Relaxed structures from a DFT study of hexafluoroacetylacetone (enol) adsorbed on bare β-Si3N4(0001)

They can include metastable forms and reference structures, such as a clean host or a free molecule. Learned potentials proposed many of the starting structures, and made any amorphous part.

A slab (C5F6H20N60O2Si45), relaxed in r2SCAN+rVV10 with the first 60 atoms held:
138
Lattice="13.1581 0 0 -6.5791 11.3953 0 0 0 28" pbc="T T F"
H 10.907 0.976 5
H 6.859 1.361 5
H 1.971 1.461 5
H 4.328 4.775 5
H 0.28 5.159 5
H 8.55 5.26 5
H -2.251 8.573 5
H 6.859 8.957 5
H 1.971 9.058 5
H 4.546 1.866 5.36
H -0.657 2.727 5.36
H 9.268 3.005 5.359
H -2.033 5.664 5.36
H 5.922 6.525 5.36
H 2.689 6.803 5.359
H 4.546 9.463 5.36
H -0.657 10.323 5.36
H -3.89 10.602 5.359
N 8.772 0 6.197
Si 10.487 0.212 6.197
Si 7.731 1.379 6.197
Si 1.52 2.207 6.197
N -0.203 2.392 6.197
N 4.609 2.426 6.197
N 8.752 2.779 6.197
N 2.193 3.798 6.197
Si 3.908 4.011 6.197
Si 1.152 5.177 6.197
Si 8.099 6.006 6.197
N -1.97 6.225 6.197
N 6.376 6.191 6.197
N 2.173 6.577 6.197
N -4.386 7.597 6.197
Si -2.672 7.809 6.197
Si 7.731 8.975 6.197
Si 1.52 9.804 6.197
N -0.203 9.989 6.197
N 4.609 10.023 6.197
N -4.406 10.375 6.197
N 4.386 0 7.649
N 10.985 1.02 7.649
N 1.97 1.372 7.649
N 6.782 1.406 7.649
Si 5.059 1.591 7.649
Si -1.152 2.42 7.649
Si 9.251 3.586 7.649
N -2.193 3.799 7.649
N 4.406 4.818 7.649
N 0.203 5.205 7.649
N 8.549 5.171 7.649
Si -1.52 5.389 7.649
Si 5.427 6.218 7.649
Si 2.672 7.384 7.649
N 4.386 7.597 7.649
N -2.173 8.617 7.649
N 1.97 8.969 7.649
N 6.782 9.003 7.649
Si 5.059 9.188 7.649
Si -1.152 10.017 7.649
Si -3.908 11.183 7.649
N 8.764 0.006 9.11
Si 10.487 0.192 9.09
Si 7.748 1.414 9.073
Si 1.499 2.203 9.101
N -0.229 2.374 9.121
N 4.654 2.417 9.111
N 8.735 2.833 9.117
N 2.192 3.795 9.118
Si 3.919 3.98 9.07
Si 1.157 5.195 9.08
Si 8.064 6.006 9.077
N -1.923 6.223 9.107
N 6.343 6.157 9.113
N 2.144 6.617 9.111
N 8.771 7.592 9.119
Si -2.657 7.787 9.073
Si 7.746 8.992 9.093
Si 1.499 9.805 9.074
N -0.222 9.941 9.107
N 4.627 10.01 9.112
N -4.403 10.399 9.1
N 10.905 1.034 10.539
N 4.326 4.804 10.546
N -2.265 8.643 10.535
N 2.062 9.048 10.55
N 6.815 8.991 10.549
Si -3.836 11.211 10.538
N 4.435 0.007 10.563
N 2.012 1.401 10.561
N 6.83 1.357 10.55
Si 5.105 1.59 10.631
Si -1.238 2.431 10.56
Si 9.224 3.637 10.645
N 10.94 3.827 10.583
N 0.215 5.096 10.558
N 8.571 5.255 10.564
Si -1.517 5.408 10.64
Si 5.402 6.175 10.636
Si 2.658 7.396 10.634
N 4.379 7.565 10.569
Si 5.082 9.119 10.555
Si -1.147 9.989 10.629
Si 7.973 1.467 11.798
Si 3.854 3.755 11.792
Si 1.386 5.219 11.783
Si 7.888 6.198 11.81
Si -2.8 7.607 11.775
Si 1.367 9.991 11.782
N -4.294 10.344 11.922
Si 10.55 0.199 11.999
Si 1.445 2.169 11.991
N -0.262 2.298 11.953
N 4.615 2.366 12.041
N 8.784 2.824 12.048
N -2.009 6.232 12.014
N 6.306 6.171 12.045
N 2.177 6.59 12.022
Si 7.703 9.124 12.017
N -0.216 9.983 12.023
N 4.669 10.019 11.951
N 8.8 0.02 12.24
N 2.186 3.757 12.222
N 8.7 7.655 12.275
H -4.089 10.803 12.803
C -0.314 1.557 13.221
O 6.7 9.597 13.216
C 5.442 10.2 13.182
C 11.812 0.396 13.401
O 1.11 1.258 13.358
F 4.671 8.164 14.129
F 11.236 2.977 14.25
C -0.65 2.575 14.35
F 0.129 3.669 14.273
C 4.705 9.474 14.343
H 11.387 0.523 14.394
F 3.424 9.902 14.45
F 5.303 9.708 15.515
F -0.467 2.04 15.561
